Compound; System; Method; Remark; Initial-state O 1s core-level binding energy shift relative to the O average in the defect-free film [eV]; ΔEB(O 1s, initial state) with respect to the same site in the defect-free cell [eV]
InGaZnO4 (amorphous); "O atom (bonded to 1 In, 1 Ga and 2 Zn; to 1 In and 2 Zn without the defect; 3.06 Å from the defect) at interstitial H (charge -1; as H on metal; nearest metals Zn at 1.7 Å, In at 1.8 Å, Zn at 2.8 Å, In at 2.8 Å and Ga at 2.9 Å)"; r²SCAN; "not checked against measurements; a learned potential made the glass; usually not the lowest form at this charge; without the cell's charged background, about 0.2 eV higher per unit of positive charge; with the core hole its sign may differ"; -0.37; 0.14